Formula, Symmetry, System, Functional, Remark, Result, experiment
AgAl2Cu, P3m1, -, GGA-PBEsol, doubtful, c-axis unscreened plasma energy 6.590 eV, -
ordered Sn0.25Si0.75O2, Immm, -, PBE+D3, -, electron band mass 0.34 m₀, -
ordered PbS0.5Se0.5, P4/mmm, under uniaxial strain of +3% in the [001] direction, MACE-MPA-0 (machine-learned potential), -, V/N 29.4 Å^3/atom, -
S2Se4Sn3, P3m1, -, PBE+D3(BJ), -, V/N 24.5 Å^3/atom, -
H2ZrTeO6, R-3, at 16 GPa, r²SCAN, doubtful, harmonic mean of the directional hole effective masses 1.081 m₀, -
LaCo3B4O12, R32, +3% biaxial strain in the (0001) plane, GGA-PBEsol, -, V/N 9.5 Å^3/atom, -
GaAlN2, P3m1, +1% uniaxial strain along [0001], GGA-PBEsol, without LO-TO splitting, highest-frequency Γ mode without LO–TO splitting 759 cm⁻¹, -
Pb2ZrTiO6, I4/m, -, r²SCAN+rVV10, -, harmonic mean of the directional hole effective masses 0.663 m₀, -
NbS8VW2, Pmm2, under uniaxial strain of +1% in the [100] direction, GGA-PBE, -, calculated band-gap energy 0.00 eV, -
rock-salt BrNa, Fm-3m, -, MACE-MPA-0 (machine-learned potential), -, arithmetic mean of the Voigt and Reuss shear moduli 11.37 GPa; VRH Young's modulus 28.35 GPa; c11 37.73 GPa; c12 9.15 GPa; c44 9.75 GPa; Poisson's ratio (Voigt–Reuss–Hill average) 0.247, "shear modulus 11.91 GPa (rock salt, 298 K, Hill average of single-crystal elastic constants, ultrasonic pulse), Young's modulus 29 GPa, C11 39.7 GPa (NaCl type, single crystal, 298 K), C12 9.95 GPa (single crystal, 240 K), C44 9.7 GPa (rock-salt, single crystal, 293 K), Poisson's ratio 0.26 (cubic, polycrystal, 293 K)"
CaFe2O4-type CaCo2O4, -, -, r²SCAN, -, formation energy -1.92 eV per atom, -
Be3Na2S4, P-6m2, -, GGA-PBE, -, V/N 20.2 Å^3/atom, -
ZB InP, -, -, GW (G0W0 from PBEsol), -, calculated lowest direct band-gap energy E_dir 1.153 eV, "band gap 1.35 eV (sphalerite, at Γ)"
In2SeS, P-6m2, -, PBE+D3, -, V/N 28.6 Å^3/atom, -
ordered TiS0.5Se1.5, P3m1, -, rev-vdW-DF2, -, V/N 21.3 Å^3/atom, -
HfTiO4, Pmc21, -0.75% biaxial strain in the (100) plane, GGA-PBEsol, -, static dielectric constant κ 16.7, "unstrained HfTiO4 (phase not stated): static permittivity 34.6 (ceramic, furnace-cooled (low) form)"
HfO5W, Pm, -3% biaxial strain parallel to (010), GGA-PBE, doubtful, density of states N(E) averaged over approximately EF ± 0.2 eV 0.064 states/eV per atom, -
Se4SnTa, P-3m1, -, PBE+D3(BJ), -, density of states N(E) averaged over approximately EF ± 0.2 eV 0.340 states/eV per atom, -
Br2Cd, -, sheet, GGA-PBE, -, avg. NN distance rNN 2.824 Å; thickness between the outermost atoms 3.144 Å; lattice parameter along the a axis 4.063 Å; mean Br-site bond distance (CN = 3) 2.824 Å, -
Na2Ba3Sr3, R3m, -, SevenNet-0 (machine-learned potential), without LO-TO splitting, highest-frequency Γ mode without LO–TO splitting 97 cm⁻¹, -
Ag2AlCo2P, P3m1, -, GGA-PBE, -, formation energy -0.03 eV per atom, -
LaNaTe2, R-3m, -, HSE06@PBE, -, calculated lowest direct band-gap energy E_dir 2.868 eV, -
SiTa, P63/mmc, under 3 GPa, r²SCAN, -, lowest Γ-point phonon frequency excluding acoustic modes (imaginary reported as negative) 72.18 cm⁻¹, -
TaWSe4, Pmmn, -1% uniaxial strain along [001], DFT-LDA, -, density of states N(E) averaged over approximately EF ± 0.4 eV 0.456 states/eV per atom, -